DFT results

We ran r2SCAN meta-GGA on F substituting for O (site 3 of 5) in Nb3HfO8 (space group Immm) (1 in 16) and found that its a is 7.032 Å, its b lattice parameter is 6.902 Å, its unit cell dimension c is 11.99 Å, its avg. dopant–NN distance (3 neighbors) is 2.270 Å and its change in cell volume per atom is 0.751 %.
When the neutral Sn vacancy in β-Sn₃N₄ (space group P6₃/m) (periodic cell with 28 atoms) is calculated with HSEsol, the calculated largest gap near E_F is 0.634 eV, the calculated ε(lowest unoccupied) − ε(highest occupied) is 0.634 eV, the total magnetization of the cell is 4 μ_B and the largest local magnetic moment (spin contribution) is 0.671 μ_B. In experiments on undoped Sn3N4 (γ, spinel, Fd-3m), the band gap is 1.6 eV (direct, approximate).
We ran DFT (PBEsol) on a Pt-on-Ni substitution in PdNiGeSi (space group Pmc2₁) (site fraction 1/8) and found that its a is 3.428 Å, its b lattice parameter is 5.948 Å, its unit cell dimension c is 5.499 Å, its avg. dopant–NN distance (6 neighbors) is 2.490 Å and its change in cell volume per atom is 1.592 %.
We ran DFT (PBEsol) on ceria (CeO₂) and found that its a is 5.398 Å, its volumetric mass density is 7.268 g/cm3, its mean nearest-neighbor separation is 2.337 Å and its average distance d_avg from Ce to the 8 nearest atoms is 2.337 Å. As measured, it has a = 5.411 Å (fluorite, powder, after six TPR/OSC redox cycles, XRD) and a density of 7.13 g/cm³ (fluorite).